Task: estimate the HSE06 hybrid DFT result for a Cd substitutional on Fe in ε-FeSi (1 of 32 replaced).
Answer: substitutional energy 3.72 eV

Q: What does HSE06 hybrid DFT give for a Ge substitutional on As in Ba2Ag2AsSb [No. 187] (1 of 4 replaced)?
A: The substitutional energy is 1.63 eV.

Q: What does r2SCAN meta-GGA give for As substituting for Bi in Sr2HgPBi [P-1] (1 in 6)?
A: The substitutional energy is -0.23 eV.

Q: What does r²SCAN+D3(BJ) give for Nb substituting for Ti in Ti3Rh2In3 [P-62m] (1 in 9)?
A: The substitutional energy is 0.86 eV.

Q: What does r²SCAN+rVV10 give for Ge substituting for As in CuCo2As2O8 [P-1] (1 in 8) (remark: doubtful: it includes the strain energy of another functional's geometry)?
A: The substitutional energy is -0.46 eV.

Task: estimate the r2SCAN meta-GGA result for La substituting for Sr in Sr2TiTaO6 [Fm-3m] (1 in 8) (remark: doubtful).
Answer: substitutional energy 0.21 eV

Task: estimate the DFT (PBEsol) result for a P substitutional on Te in Hf6FeTe2 [No. 157] (1 of 6 replaced).
Answer: substitutional energy -1.32 eV

Task: estimate the OFR2 result for a Li substitutional on Nb in Heusler NbRu2Al (1 of 8 replaced).
Answer: substitutional energy 2.54 eV